Computed values

| Compound | Symmetry | Theory | Bulk modulus [GPa] |
|---|---|---|---|
| CdPbC4N4S4 | C2, No. 5 | GGA-PBEsol | 11 |
| Mg2Zr2Al | I4/mmm, No. 139 | GGA-PBEsol | 70 |